Calculated properties

* 10 µm of 3C-GaN, doped to 7e15 cm⁻³: PBE bands corrected to HSE06 with PBE electron-phonon scattering, in energy-diffusion and device equations breakdown voltage 1030 V, peak electric field at breakdown 1.69 MV/cm
* HO–Si(O)(O)–Si–CH3 surface dimer: r2SCAN ΔSCF with a full core hole Si 2p CLS (left atom) 2.65 eV, Si 2p chemical shift for the right-hand atom 0.48 eV
* defect chalcopyrite ZnAl2Se4, neutral aluminum-site vacancy (V_Al), Al-rich: r2SCAN energy of formation 4.40 eV
* tetragonal BaPtTl (P4/nmm): r2SCAN volumetric mass density 10.21 g cm⁻³, cohesive energy E_c 3.84 eV/atom, Fermi-level density of states 0.446 per eV per atom
* GaAs with Zn impurities at 10^18.7 cm⁻³, grown at 800 °C under conditions corresponding to 0 on a scale from anion-poor (0) to anion-rich (1): r2SCAN log₁₀(p/cm⁻³) 18.70, acceptor level E_A 0.0222 eV, supersaturation in energy terms -0.485 eV
* W2O2Se5 (C2/c): r2SCAN+rVV10 volumetric mass density 6.57 g cm⁻³, energy relative to the most stable decomposition products 268 meV/atom, cohesive energy E_c 4.70 eV/atom
* ThSi2-type BaGe2 (I41/amd), (112) surface: PBE E_vac − E_F 3.26 eV
* orthorhombic Be2PoTe (Pmc2_1): r2SCAN+rVV10 average volume per atom 23.6 Å³/atom
* SnS doped to 10^19.95 cm⁻³ with sodium, grown at 700 °C in 10^−4 bar of hydrogen with the anion chemical potential a fraction 1 of the way from the anion-poor to the anion-rich limit, and subsequently annealed at 350 °C: HSE (33% exact exchange) (remark: hydrogen from H2 or its compound with the anion, whichever gives it the lower chemical potential) acceptor level E_A 0.00140 eV
* monoclinic Zr4Ta3C3N5 (Cm): r2SCAN volumetric mass density 9.07 g cm⁻³, energy relative to the most stable decomposition products 49 meV/atom, cohesive energy E_c 7.58 eV/atom, Fermi-level density of states 0.19 per eV per atom
* tetragonal LaNiGaGe2 (I4mm), (112) slab: RPBE RPBE adsorption energy of H -0.02 eV
* orthorhombic ReFe4Ir (Cmmm): r2SCAN volumetric mass density 13.18 g cm⁻³, energy relative to the most stable decomposition products 118 meV/atom, cohesive energy E_c 5.57 eV/atom, Fermi-level density of states 0.77 per eV per atom